* In$_{2}$AlAs$_{3}$ (No. 6), uniaxial strain ε = -1.2% along [100]: DFT-r2SCAN electron effective mass 0.06 m_e
* YSc$_{2}$In$_{2}$N$_{5}$ (No. 44): DFT-PBEsol (remark: doubtful) electron effective mass 0.83 m_e
* Ce4AuPdCu2 (Pmmm), at 4 GPa: DFT-PBE density of states within about 0.2 eV of the Fermi level 2.088 states/eV per atom
* PbZnSnSe4 (I-4), +1% uniaxial strain along [001]: DFT-PBEsol energy relative to the unstrained cell 0.158 meV/atom, uniaxial stress, positive in tension 0.211 GPa